Computed values

Within r²SCAN+rVV10, LiBaAuSe2 (No. 67) is found to have a shortest Au–Se distance of 2.43 angstrom, a shortest Li–Se distance of 2.68 angstrom and a shortest Ba–Se distance of 3.32 angstrom. Within r2SCAN meta-GGA, Ni2Rh4IrPt2 (No. 12) is found to have a Rh–Rh nearest-neighbor distance of 2.60 angstrom, a Ni–Ni nearest-neighbor distance of 2.62 angstrom, a shortest Ni–Ir distance of 2.66 angstrom and a shortest Ni–Pt distance of 2.67 angstrom. Ba3Pd3Zn (No. 63) was studied in r2SCAN meta-GGA, where its shortest Pd–Zn distance equals 2.64 angstrom, its Pd–Pd nearest-neighbor distance equals 2.82 angstrom and its shortest Ba–Pd distance equals 3.16 angstrom. W2MnFe3 (No. 194) was studied in r2SCAN meta-GGA, where its Fe–Fe nearest-neighbor distance equals 2.27 angstrom, its shortest Mn–Fe distance equals 2.42 angstrom and its shortest W–Fe distance equals 2.75 angstrom. Within r2SCAN meta-GGA, Ca5Cu2Ir2O12 (No. 1) is found to have a shortest Ir–O distance of 1.89 angstrom, a shortest Cu–O distance of 1.93 angstrom and a shortest Ca–O distance of 2.28 angstrom. AgTe2F11 (Ima2) was studied in r2SCAN meta-GGA, where its shortest Te–F distance equals 1.83 angstrom and its shortest Ag–F distance equals 2.37 angstrom. AuSiTe (No. 12) was studied in r²SCAN+rVV10, where its Si–Si nearest-neighbor distance equals 2.33 angstrom, its shortest Au–Si distance equals 2.38 angstrom and its shortest Si–Te distance equals 2.56 angstrom. Within r2SCAN meta-GGA, CaSc5In6 (No. 71) is found to have a shortest Sc–In distance of 3.05 angstrom and a shortest Ca–In distance of 3.17 angstrom. Within r2SCAN meta-GGA, AuIrSe4 (No. 10) is found to have a Se–Se nearest-neighbor distance of 2.45 angstrom, a shortest Ir–Se distance of 2.49 angstrom and a shortest Au–Se distance of 2.52 angstrom. Ti6ZnIn (P4/mmm) was studied in r2SCAN meta-GGA, where its Ti–Ti nearest-neighbor distance equals 2.83 angstrom, its shortest Ti–Zn distance equals 2.83 angstrom and its shortest Ti–In distance equals 2.91 angstrom. Within r²SCAN+rVV10, CsAgBe2Cl6 (No. 15) is found to have a shortest Be–Cl distance of 1.88 angstrom, a shortest Ag–Cl distance of 2.64 angstrom and a shortest Cs–Cl distance of 3.55 angstrom. C16H13ClOS (No. 9) was studied in r²SCAN+rVV10, where its shortest C–H distance equals 1.08 angstrom, its shortest C–O distance equals 1.23 angstrom, its C–C nearest-neighbor distance equals 1.35 angstrom, its shortest C–Cl distance equals 1.74 angstrom and its shortest C–S distance equals 1.75 angstrom.